At the HSE level, BrI4In4Tl in Immm shows an excess enthalpy over a mechanical mixture of Immm TlIn4I5 and Immm TlIn4Br5 of 3.047 meV/atom.